First-principles data

TaNbN2 (No. 164) was studied in PBE, where its density of states N(E) averaged over approximately EF ± 0.2 eV equals 0.207 states/eV per atom. Within LDA, Mg2CuO3 (No. 164) is found to have a density of states N(E) averaged over approximately EF ± 0.2 eV of 0.654 states/eV per atom, a spin polarization near EF of -99.72 % and a highest spin moment of any atom of 0.578 μ_B. Within PBEsol, In2PSb (No. 160) (in the In2PAs lattice) is found to have a density of states N(E) averaged over approximately EF ± 0.2 eV of 0.038 states/eV per atom. Within PBE, TaWN2 (No. 156) (+4.5% biaxial strain parallel to (0001), zero out-of-plane strain) is found to have a density of states N(E) averaged over approximately EF ± 0.2 eV of 0.736 states/eV per atom, a mean Fermi velocity ⟨vF⟩ of 2.823 10⁵ m/s, an E_strain of 69.58 meV per atom and an average in-plane stress (σxx + σyy)/2 (tensile > 0) of 18.00 GPa. Ti2RuCu (No. 123) was studied in optB86b-vdW, where its density of states N(E) averaged over approximately EF ± 0.2 eV equals 0.970 states/eV per atom and its mean Fermi velocity ⟨vF⟩ equals 2.611 10⁵ m/s. Within PBEsol, Ba2BiSbO6 (No. 123) (under +1.2% shear between [001] and [110]) is found to have a density of states N(E) averaged over approximately EF ± 0.2 eV of 0.149 states/eV per atom, an E_strain of 0.361 meV per atom and a shearing stress (τ) of 0.608 GPa. Within WC, NbP (No. 225) is found to have a density of states N(E) averaged over approximately EF ± 0.2 eV of 0.736 states/eV per atom, a mean Fermi velocity ⟨vF⟩ of 6.694 10⁵ m/s and a relative energy E_rel (reference: I41md structure) of 404.7 meV per atom. Within optB88-vdW, Au2Cu2In3Sn (No. 25) ((001)-plane biaxial strain: -0.5%) is found to have a density of states N(E) averaged over approximately EF ± 0.2 eV of 0.328 states/eV per atom. Within SCAN, CoAgAl (No. 156) is found to have a density of states N(E) averaged over approximately EF ± 0.2 eV of 0.449 states/eV per atom, a mean Fermi velocity ⟨vF⟩ of 4.755 10⁵ m/s, a spin polarization near EF of -15.27 % and a highest spin moment of any atom of 1.610 μ_B. Within revPBE, CoMn (No. 166) (under +1.2% shear between [11-20] and [0001]) is found to have a density of states N(E) averaged over approximately EF ± 0.2 eV of 1.534 states/eV per atom, a mean Fermi velocity ⟨vF⟩ of 3.017 10⁵ m/s, a spin polarization near EF of 5.63 %, a highest spin moment of any atom of 0.624 μ_B, an E_strain of 1.039 meV per atom and a shearing stress (τ) of 1.653 GPa. Within rev-vdW-DF2, Li2MgTl (No. 225) is found to have a density of states N(E) averaged over approximately EF ± 0.2 eV of 0.319 states/eV per atom and a mean Fermi velocity ⟨vF⟩ of 10.04 10⁵ m/s. Within PBEsol, rock-salt ScN (Fm-3m) (+2.4% uniaxial strain along [110], other dimensions held) is found to have a density of states N(E) averaged over approximately EF ± 0.2 eV of 0.028 states/eV per atom, an E_strain of 7.992 meV per atom and a tension-positive uniaxial stress of 9.769 GPa.